Computed values

Sr2SnPbO6 in P4/mmm by SevenNet-l3i5 (machine-learned potential) => wavenumber of the lowest-lying optical phonon at the Brillouin zone centre (negative if imaginary) -99.10 cm^-1
AlB2-type tantalum diboride by DFT-PBE => wavenumber of the lowest-lying optical phonon at the Brillouin zone centre (negative if imaginary) 401.2 cm^-1
Ga<sub>3</sub>P<sub>2</sub>As in P3m1, no. 156 by PET-OMat-S (machine-learned potential) => wavenumber of the lowest-lying optical phonon at the Brillouin zone centre (negative if imaginary) 61.05 cm^-1
InAlSb2 in R3m by DFT-r2SCAN => wavenumber of the lowest-lying optical phonon at the Brillouin zone centre (negative if imaginary) 42.33 cm^-1
WMoSe4, sheet, +2.4% uniaxial strain along a shortest lattice vector by GFN1-xTB (tight binding) => wavenumber of the lowest-lying optical phonon at the Brillouin zone centre (negative if imaginary) 85.17 cm^-1
ordered Ba<sub>0.5</sub>Ca<sub>0.5</sub>RuO<sub>3</sub> in I-42m, no. 121 by MACE-MPA-0 (machine-learned potential) => wavenumber of the lowest-lying optical phonon at the Brillouin zone centre (negative if imaginary) -102.8 cm^-1
CdMgCl4 in C2/m by r2SCAN+D3(BJ) => wavenumber of the lowest-lying optical phonon at the Brillouin zone centre (negative if imaginary) 73.84 cm^-1
WS<sub>2</sub> (tungsten disulfide) in P6<sub>3</sub>/mmc, no. 194, ε_[1-100] = +1.5%, uniaxial by PBE+D3(BJ) => wavenumber of the lowest-lying optical phonon at the Brillouin zone centre (negative if imaginary) 29.20 cm^-1
TaTiAl<sub>10</sub> in P312, no. 149 by PET-OMat-S (machine-learned potential) => wavenumber of the lowest-lying optical phonon at the Brillouin zone centre (negative if imaginary) 124.2 cm^-1
TiIrCoAl in P4mm, no. 99 by SevenNet-0 (machine-learned potential) => wavenumber of the lowest-lying optical phonon at the Brillouin zone centre (negative if imaginary) 122.0 cm^-1
gamma-MoC in P-6m2, +0.75% shear strain between [1-100] and [11-20] by DFT-PBE => wavenumber of the lowest-lying optical phonon at the Brillouin zone centre (negative if imaginary) 516.9 cm^-1
Sn<sub>4</sub>C<sub>3</sub>Ge in P-4m2, no. 115 by DFT-r2SCAN => wavenumber of the lowest-lying optical phonon at the Brillouin zone centre (negative if imaginary) 59.31 cm^-1
NbVWSe<sub>8</sub> in Cm, no. 8 by PET-MAD-S 1.6 (machine-learned potential) (remark: doubtful: it relaxed to a cell whose proportions differ from the given one's by over 8%) => wavenumber of the lowest-lying optical phonon at the Brillouin zone centre (negative if imaginary) -65.44 cm^-1
NaLaTi2O6 in I-42m by DFT-PBEsol => wavenumber of the lowest-lying optical phonon at the Brillouin zone centre (negative if imaginary) -63.69 cm^-1, average ε<sub>∞</sub> 6.612, n<sub>avg</sub> (long-wavelength limit, mean over directions) 2.571, optical birefringence (extraordinary minus ordinary) 0.023
SnMoS<sub>4</sub> in P-6m2, no. 187, +2% biaxial strain parallel to (0001) by DFT (LDA) => wavenumber of the lowest-lying optical phonon at the Brillouin zone centre (negative if imaginary) -38.04 cm^-1
Ti<sub>2</sub>W<sub>2</sub>RuCu<sub>3</sub> in I4mm, no. 107 by MACE-MPA-0 (machine-learned potential) => wavenumber of the lowest-lying optical phonon at the Brillouin zone centre (negative if imaginary) 42.76 cm^-1
Cr<sub>3</sub>RuAs<sub>4</sub> in P2/m, no. 10 by PET-OMat-S (machine-learned potential) => wavenumber of the lowest-lying optical phonon at the Brillouin zone centre (negative if imaginary) -115.0 cm^-1
CdZnTe2 in R3m, -2.25% biaxial strain in the (0001) plane, other dimensions held by DFT-PBEsol => wavenumber of the lowest-lying optical phonon at the Brillouin zone centre (negative if imaginary) 29.29 cm^-1
wurtzite magnesium oxide in P6<sub>3</sub>mc, no. 186, ε_[0001] = +2.4%, uniaxial by PBE+D3(BJ) => wavenumber of the lowest-lying optical phonon at the Brillouin zone centre (negative if imaginary) 178.1 cm^-1
Ba2NF in P-3m1, +4.5% biaxial strain in the (0001) plane by DFT-PBE => wavenumber of the lowest-lying optical phonon at the Brillouin zone centre (negative if imaginary) 19.19 cm^-1, average ε<sub>∞</sub> 5.778, n<sub>avg</sub> (long-wavelength limit, mean over directions) 2.404
CsCl-type AuCd, +0.8% biaxial strain parallel to (001) by DFT-PBEsol => wavenumber of the lowest-lying optical phonon at the Brillouin zone centre (negative if imaginary) 120.7 cm^-1
wurtzite indium antimonide by DFT-PBEsol => wavenumber of the lowest-lying optical phonon at the Brillouin zone centre (negative if imaginary) 27.68 cm^-1
InGaSe2 in R3m, -1% biaxial strain in the (0001) plane by PET-MAD-S 1.6+D3(BJ) (machine-learned potential) => wavenumber of the lowest-lying optical phonon at the Brillouin zone centre (negative if imaginary) 45.16 cm^-1
Pb<sub>2</sub>ZrSnO<sub>6</sub> in Pmm2, no. 25 by DFT-PBE => wavenumber of the lowest-lying optical phonon at the Brillouin zone centre (negative if imaginary) -73.38 cm^-1, average ε<sub>∞</sub> 5.888, n<sub>avg</sub> (long-wavelength limit, mean over directions) 2.427